DFT (r2SCAN) predicts that MoSi3 [P42/mnm] has a total magnetic moment per atom of 0.00 μB/atom.
DFT (r2SCAN) gives MgZr(BO₃)₂ [P312] a crystal density of 3.84 g/cm^3, an energy relative to competing phases of 56 meV/atom and a cohesion energy of 6.68 eV/atom.
r2SCAN+rVV10 predicts that InSn₃Sb [Imma] has a G-modulus of 24 GPa and a Young's modulus (Y) of 64 GPa.
DFT (r2SCAN) gives B2 PdAl [Pm-3m] a V/N of 14.2 Å³/atom.